PW91 predicts that an In substitutional on Mg in Mg3ZnO4 (Pm-3m, No. 221) (substitution level 1/12) (remark: doubtful: it includes the strain energy of another functional's geometry) has a substitutional energy of 5.1 eV.